theta-MnN (I4/mmm), V substituting for Mn, 1 in 16 / r2SCAN (remark: doubtful) / net μ_spin per cell 2.004 Bohr magnetons
IrIn (C2/m) / PET-MAD-S 1.6 (machine-learned potential) / V/N 18.3 Å3/atom